DFT results

With r2SCAN+U, we obtain for Ni3MnO4 in Pmmm, No. 47 a net magnetic moment μ of 0.00 μ_B/atom. Calculations on BiSbI4Cl2 in C2/m, No. 12 with r2SCAN+D4 yield a net magnetic moment μ of 0.00 μ_B/atom. Calculations on AuGaP4 in C2221, No. 20 with r2SCAN yield a net magnetic moment μ of 0.00 μ_B/atom. Calculations on Li2ZnH in R-3m, No. 166 with r2SCAN yield a net magnetic moment μ of 0.00 μ_B/atom. With HSE06, we obtain for wurtzite AlN a net magnetic moment μ of 0.00 μ_B/atom. With r2SCAN, we obtain for Li3PdHF2 in P4mm, No. 99 a net magnetic moment μ of 0.00 μ_B/atom. Calculations on NaAu in Pm-3m with r2SCAN yield a net magnetic moment μ of 0.00 μ_B/atom. With r2SCAN, we obtain for LiMgF3 in Pna21, No. 33 a net magnetic moment μ of 0.00 μ_B/atom.